With PBEsol on HSE06 geometries, we obtain for In on C's site in C in Fd-3m (charge +1, spin 1, about C3v symmetry) a spin population summed over all C atoms of 1.86 electrons and a spin population summed over all In atoms of 0.14 electrons.

With B3LYP-D4/C-PCM, we obtain for the second transition state in the aqueous cleavage of the Nb-O bond of NbO(OH)2-ONbO(OH)2 (a cluster model of Nb2O5) by H3PO4 (3 further explicit waters, etchant at 1 mol/L, a path on which the metal first binds the new group; at this point: Nb-O breaks) a Nb-O bond distance (bond to the leaving group) of 3.449 Å and an imaginary frequency (absolute value) of 59 cm-1.

With r²SCAN ΔSCF on HSE06 geometries, we obtain for a C atom (bonded to 1 N at 1.47 Å and 3 Si at 1.87 to 1.90 Å; bonded to the added N; 0.7 Å into the 4H-SiC from the interface at the C face (000-1) of 4H-SiC) at a C dangling bond (backed by three Si) with added NH2 (charge 0; 0.6 Å into the amorphous SiO2 from the interface at the C face (000-1) of 4H-SiC) in a stack of SiO2 on the polar faces of 4H-SiC (remark: atoms' shifts narrowly missed their lab check; one small model of the interface) a C 1s core-level shift relative to the same atom in the defect-free structure of 0.67 eV.

With PBEsol ΔSCF on r²SCAN+rVV10 geometries, we obtain for an O atom (in O4Ru; bonded to Ru) of reacted RuO4 (inserted into a surface bond) on Ge(100)-(2×1):Cl with Cl–Ge–Ge–Cl dimers (surface concentration Γ = 0.78 nm⁻²) (remark: not checked against measurements; other products may be lower; less sure, as electrons probably drifted into a level that the hole pulls down) an O 1s binding energy shift relative to O bonded to Ru in gas-phase RuO₄ of -2.79 eV.

With HSE06, we obtain for the Siᵢ-Bi(Si) complex in silicon (Si) (total spin moment of 1 μB in the +2 charge state and 0 μB in the +1 charge state, with a metastable structure in the +1 charge state) (remark: one charge is never the lowest (negative U); it has rearranged away from the named sites; the pair isn't bound at some charges) a mass-weighted structural difference ΔQ = (Σ mi ΔR_i²)^½ between charge states +2 and +1 of 2.68 amu^½ Å and a maximum ionic displacement between the +2 and +1 charge states of 0.46 Å.

Calculations on the transition state of the gas-phase ligand exchange Sn(N(CH3)2)4 + Al(CH3)3 → Sn(N(CH3)2)3(CH3) + Al(N(CH3)2)(CH3)2 (singlet path) with ωB97X-D3(BJ) yield an imaginary frequency ν‡ (absolute value) of 38 cm-1 and a Hirshfeld charge of the first reactant fragment of -0.10 e.

With HSE06, we obtain for Al on Hf's site next to W on Hf's site in HfZrO4 in Pc (polar orthorhombic phase, Hf and Zr in alternate (001) planes, charge 0, spin 1/2, about C1 symmetry, nucleus: Hf with 7 O at 2.03 to 2.26 Å, 3.79 Å from the atom with the most spin) an integrated spin magnetization in the atom's Voronoi volume of 0.003 electrons and a d-projected spin magnetization within the atom's PAW sphere of 0.002 electrons.

Calculations on the nearest metal to an H on metal at an O vacancy holding one H (charge +1) in amorphous ternary oxide containing indium and gallium in a mole ratio of 2 to 1 with HSE06 on r²SCAN geometries (remark: such values missed their lab check; a learned potential made the glass; some sites aren't minima in HSE06; some sites include a lasting rearrangement of the glass) yield a site-averaged magnitude of the ⁷¹Ga NMR quadrupolar coupling C_Q (14 such Ga sites) of 16.2 MHz, a ⁷¹Ga QCC magnitude (C_Q), min. of 14 sites where the metal is Ga of 7.4 MHz, a largest absolute ⁷¹Ga NQCC (C_Q) across 14 sites where that atom is Ga of 25.2 MHz, a site-to-site variation (1σ) in the magnitude of the ⁷¹Ga nuclear quadrupole coupling constant C_Q among 14 gallium sites of 6.4 MHz, an average absolute ⁷¹Ga C_Q of the 7 Ga sites with 3 O bonds and 1 H bonds of 20.4 MHz and an average absolute ⁷¹Ga C_Q of the 6 Ga sites with 4 O bonds and 1 H bonds of 12.8 MHz.

Calculations on O on Se's site beside O on Se's site in the same plane in free-standing monolayer 2H-MoSe2 with r²SCAN+rVV10 (remark: not checked against measurements) yield a binding energy (positive if bound) for neutral pair from neutral constituents of -0.07 eV.

Calculations on the etch step (*N)SiF3 + H2O(g) → *NH + SiF3(OH)(g) (H2O breaking the last Si-N back bond; once the site has reacted with 2 HF; the site also has a dative bond to *NH2) on β-Si₃N₄(10-10) surface with 4.5 NH₂ groups and 4.5 NH groups per nm² (1.32 nm² slab model) with transition-state theory on HSE06-D3(BJ)//r²SCAN+rVV10 with a CCSD(T) cluster correction (remark: r2SCAN+rVV10 missed its lab check on barriers; a higher saddle may lie on the way) yield a log10 of the forward rate per vacant site (s⁻¹) from the gas at a reactant partial pressure of 1 Torr and 25 °C of -4.1, a log10 of the forward rate per vacant site (s⁻¹) from the gas at a reactant partial pressure of 1 Torr and 250 °C of -1.7, a log10 of the forward rate per vacant site (s⁻¹) from the gas at a reactant partial pressure of 1 Torr and 600 °C of -0.4, a base-10 logarithm of the first-order rate constant in s⁻¹ for reaction of the adsorbed reactant at 25 °C of -3.2, a base-10 logarithm of the first-order rate constant in s⁻¹ for reaction of the adsorbed reactant at 250 °C of 3.2 and a base-10 logarithm of the first-order rate constant in s⁻¹ for reaction of the adsorbed reactant at 600 °C of 6.5.

With HSE06//r²SCAN+rVV10, we obtain for the reaction O(surface) + 2 HF(g) → 2 F(surface) + H2O(g) on fluorinated anatase TiO₂(001) (4.7 nm⁻² terminal F) after O→F exchange of 1.6 O nm⁻², 2 F per O (A = 1.28 nm² per surface cell) (remark: not checked against measurements; a rebuilt layer, which a real surface needn't reach) an integral reaction energy at this coverage, averaged from zero coverage of -1.13 eV and a mean differential reaction energy over the coverage step from 0.8 per nm² to this coverage of -1.11 eV.

Calculations on gaseous IrCp(CO) (name: carbonyl(cyclopentadienyl)iridium) with G0W0@ωB97X-D3(BJ)//ωB97X-D3(BJ) (remark: not checked against measurements; a ground state's spin is unsure) yield a negative of the energy of occupied level 19 relative to vacuum, counted from the highest, degenerate levels grouped of 18.5 eV, a negative of the energy of occupied level 20 relative to vacuum, counted from the highest, degenerate levels grouped of 18.6 eV, a negative of the energy of occupied level 21 relative to vacuum, counted from the highest, degenerate levels grouped of 18.6 eV, a negative of the energy of occupied level 22 relative to vacuum, counted from the highest, degenerate levels grouped of 23.2 eV, a negative of the energy of occupied level 23 relative to vacuum, counted from the highest, degenerate levels grouped of 27.7 eV and a negative of the energy of occupied level 24 relative to vacuum, counted from the highest, degenerate levels grouped of 33.8 eV.